crystal & symmetry & case & functional & remark & result \\
\hline
KNaNb2O6 & Pmma & 2 + 2 superlattice & GW (G0W0 from HSE06) & doubtful: differences from other cells or methods may come from unequal k-meshes, smearings or other settings & theoretical Eg 3.09 eV \\
MgIrZn & Amm2 & - & PET-OMat-S (machine-learned potential) & - & arithmetic mean of the Voigt and Reuss shear moduli 60.04 GPa; VRH Young's modulus 155.4 GPa; isotropic Poisson ratio (VRH) 0.294; polycrystalline longitudinal sound velocity 4.462 km s⁻¹; transverse sound velocity vt of the polycrystalline aggregate 2.408 km s⁻¹; Debye temperature derived from elastic moduli 324.0 K \\
CrHfTaC₃ & Imm2 & - & DFT-PBEsol & - & theoretical Eg 0.00 eV \\
TaNbPd & P4/mbm & 1 + 1 superlattice & hybrid DFT (HSE06) & doubtful: it includes the strain energy of another functional's geometry & formation enthalpy -0.14 eV/atom \\
CoAgPtNiAl4 & Pmm2 & 2 + 2 superlattice & MACE-MPA-0 (machine-learned potential) & - & K0 158 GPa \\
Li₂LaYCu₄P₄ & P-3m1 & 2 + 2 superlattice & hybrid DFT (HSE06) & - & theoretical Eg 0.00 eV \\
Sc₂Ru₃Co & R-3m & - & DFT-PBEsol & - & formation enthalpy -0.35 eV/atom \\
CrC & P6₃/mmc & - & PBEsol+DMFT & - & theoretical Eg 0.00 eV \\
Mg₃ZnS₂Te₂ & Pmm2 & - & r2SCAN+D4 & - & me* 0.26 mₑ \\
TaNbAl₆ & P4/mmm & 1 + 1 superlattice & PBEsol+DMFT & - & maximum dynamically screened moment of a d shell in the paramagnetic state 0.053 μB; maximum instantaneous local moment of a d shell 1.697 μB \\
SrAuP & I-4m2 & - & r2SCAN+SOC & - & N(E) within ~0.4 eV of EF 0.184 states/eV per atom \\
VGeO₂ & R-3m & - & DFT (r2SCAN) & - & unit-cell edge length a 2.942 angstrom; c-axis length 19.29 angstrom; D_calc 5.358 g/cm^3; avg. NN distance rNN 2.041 angstrom; average distance d_avg from Ge to the 2 nearest atoms 2.155 angstrom \\
HfW₂N & P4/nmm & - & HSEsol & - & theoretical Eg 0.00 eV \\
VMoNi₄ & Pmmn & 2 + 2 superlattice & DFT (r2SCAN) & - & N(E) within ~0.4 eV of EF 0.741 states/eV per atom; arithmetic mean of the Voigt and Reuss shear moduli 101.3 GPa; VRH Young's modulus 267.1 GPa; isotropic Poisson ratio (VRH) 0.319; polycrystalline longitudinal sound velocity 6.452 km s⁻¹; transverse sound velocity vt of the polycrystalline aggregate 3.329 km s⁻¹ \\
MnCo3Al2Ga2 & P4mm & 2 + 2 superlattice & PET-OMat-S (machine-learned potential) & - & Debye temperature derived from elastic moduli 462.3 K \\
LaRh₂Si₂N & I4/mmm & - & SevenNet-l3i5 (machine-learned potential) & - & arithmetic mean of the Voigt and Reuss shear moduli 37.35 GPa; VRH Young's modulus 104.4 GPa; elastic modulus C11 201.6 GPa; elastic modulus C12 143.4 GPa; elastic modulus C13 146.9 GPa; elastic modulus C33 266.7 GPa \\